Y4SnGe2 (#122) by r²SCAN => imaginary part of the interband dielectric function at 0.5 eV 16, imaginary part of the interband dielectric function at 0.75 eV 20, imaginary part of the interband dielectric function at 1 eV 28, imaginary part of the interband dielectric function at 1.25 eV 33, imaginary part of the interband dielectric function at 1.5 eV 23, imaginary part of the interband dielectric function at 2 eV 16
Ta2NbCr (#123) by r²SCAN => imaginary part of the interband dielectric function at 3 eV 20, imaginary part of the interband dielectric function at 5 eV 16
Ta3B4 (#71) by r²SCAN => imaginary part of the interband dielectric function at 0.5 eV 57, imaginary part of the interband dielectric function at 0.75 eV 41, imaginary part of the interband dielectric function at 1 eV 34, imaginary part of the interband dielectric function at 1.25 eV 26, imaginary part of the interband dielectric function at 1.5 eV 23, imaginary part of the interband dielectric function at 2 eV 18
Ta10Nb (C2/m) by r²SCAN => imaginary part of the interband dielectric function at 0.5 eV 17, imaginary part of the interband dielectric function at 0.75 eV 7.2, imaginary part of the interband dielectric function at 1 eV 6.5, imaginary part of the interband dielectric function at 1.25 eV 7.4, imaginary part of the interband dielectric function at 1.5 eV 7.3, imaginary part of the interband dielectric function at 2 eV 6.0